Calculated properties

Crystal  Case  Method  Remark  Result
BH2 on Cl-precovered Rh(111) (6.0 Cl/nm²)  1.01 nm² cell  r2SCAN+rVV10//rev-vdW-DF2  the same calculation in rev-vdW-DF2 missed its lab check on clean surfaces; the slab's lower magnetic state isn't used  formation energy relative to BH3(g) and H2(g) -2.21 eV; adsorption energy relative to that on the clean surface (positive = destabilized) 0.32 eV
amorphous SiO_x network with stoichiometry x = 1.5 (represented by Si44O66)  reaction Si-O + HF → Si-F + H-O of one molecule with one Si-O bond, at one 1.63 Å bond picked as typical, with the attacked Si bonded to 3 O and 1 Si, and the leaving O to 2 Si at an angle of 137° to the bond  r2SCAN+rVV10  not checked against measurements; the glass is a bond-switching model  initial-state energy (molecule next to the bond) referenced to the free gas and the bare glass -0.57 eV
a single Mo adatom on bare α-MoO3(010)  unreacted with the surface  DFT (PBEsol)  the same calculation in r2SCAN+rVV10 missed its lab check  E_bind vs. free atom (> 0 if bound) 5.84 eV
dissociation of adsorbed SiHOC(CH3)(CHC(CH3)(O)) into adsorbed SiOC(CH3)(CHC(CH3)(O)) and an adsorbed H atom on the (10-15) surface of Ru  -  rev-vdW-DF2  this method missed its lab check; a bond is so stretched that an adsorbate may be little more than its pieces  energy barrier for the surface reaction from the adsorbed initial state 0.17 eV
(101) face of alpha-cristobalite SiO2 carrying 4.9 hydroxyls per square nanometre as single silanols  N atom (in C12H34N4Zr; bonded to 2 C and Zr; one of 2 alike) of reacted Zr(NEtMe)4 (turned into C12H34N4Zr (with H2 from the slab, on O)), coverage 0.61 per nm²  r2SCAN on r2SCAN+rVV10 geometries  other products may be lower  Bader charge on N in the ground state -1.31 e; Bader charge on core-ionised N, counting the hole's positive charge -1.21 e; extra electrons in the adsorbate's Bader volumes with the core hole relative to the ground state (overestimate of charge transfer) 0.11; spread of initial-state N 1s binding-energy shifts over like sites (maximum minus minimum) 0.14 eV
gas-phase reaction P(OiPr)3 → P(OH)(OiPr)2 + propene  -  transition-state theory on ωB97M-V//PBE0-D3(BJ)  not checked against measurements  log10 of the high-pressure-limit unimolecular rate constant k∞ in s⁻¹ at 200 °C -12.6; log10 of the high-pressure-limit unimolecular rate constant k∞ in s⁻¹ at 300 °C -8.0; log10 of the high-pressure-limit unimolecular rate constant k∞ in s⁻¹ at 400 °C -4.7
a shorted capacitor of polar (Pca21) Hf0.5Zr0.5O2 (001) between Cu(111) electrodes  8 cation planes thick, ordered alloy, fcc Cu strained to fit the film, abrupt single-domain model, polarization counted from cubic fluorite  r2SCAN+rVV10  not checked against measurements  P⊥(mid-film)/P⊥(bulk) 113 %
diamond cubic Si  H_i-Se_Si, net spin 0 μB at charge +1 and 1 μB at charge 0  HISS + one-dimensional multiphonon theory with HSE06 coupling  depends on the cell's size; from an extrapolated curve; near or past the s-wave limit, so it only shows fast capture; such values missed their lab check badly, and real capture can be far faster  direct MPE electron capture cross section at room temperature (initial charge +1) 1.7e-13 cm²